Calculated properties

Compound & Space group & System & Functional & Result \\
\hline
BaIrGe & P4/nmm & -3% biaxial strain in the (001) plane & r²SCAN & lowest zone-center optical phonon frequency (negative if imaginary) 62.68 cm-1 \\
Lu$_{4}$C$_{2}$SSe & P-6m2 & - & GGA-PBEsol & lowest zone-center optical phonon frequency (negative if imaginary) 52.67 cm-1 \\
Ba$_{2}$PdPtGe$_{6}$ (barium palladium platinum germanide) & Amm2 & - & MACE-MPA-0 (machine-learned potential) & lowest zone-center optical phonon frequency (negative if imaginary) 69.44 cm-1 \\
In5Ga2P5As2 & R3m & at 2 GPa & GGA-PBEsol & lowest zone-center optical phonon frequency (negative if imaginary) 28.75 cm-1 \\
HgPtCl$_{6}$ (mercury platinum chloride) & C2/m & [001] axis strained uniaxially by -3% & MACE-MPA-0+D3(BJ) (machine-learned potential) & lowest zone-center optical phonon frequency (negative if imaginary) 29.29 cm-1 \\
Y-Cu-Ag compound YCu$_{4}$Ag & F-43m & lattice fixed to that of YPd$_{4}$Ag & r²SCAN & lowest zone-center optical phonon frequency (negative if imaginary) 64.96 cm-1; λ 0.569; electron mean free path at 300 K 4.397 nm \\
Pt$_{2}$ZrTiS$_{4}$Se$_{4}$ & C2/m & - & SevenNet-0+D3(BJ) (machine-learned potential) & lowest zone-center optical phonon frequency (negative if imaginary) -29.20 cm-1 \\
trigonal MgLaCu2Zn2 & P-3m1 & constrained to the MgLaAu2Zn2 lattice & SevenNet-0 (machine-learned potential) & lowest zone-center optical phonon frequency (negative if imaginary) 54.24 cm-1 \\